Compound & Symmetry & Case & Method & Result \\
\hline
CsLaSTe & R3m & -2.4% biaxial strain in the (0001) plane & hybrid DFT (HSE06) & strain normal to the (0001) plane 1.639 % \\
Nb$_2$PdTe$_6$ & C2/m, no. 12 & - & hybrid DFT (HSE06) & theoretical band gap 0.00 eV \\
BaAs$_3$ & P2$_1$/c, no. 14 & - & hybrid DFT (HSE06) & theoretical smallest direct gap 1.853 eV; median energy of the optical transitions 3.979 eV \\
ordered Mg$_{0.5}$Hg$_{0.5}$S$_{0.75}$Te$_{0.25}$ & R3m, no. 160 & - & DFT (r2SCAN) & energy of formation -0.74 eV per atom \\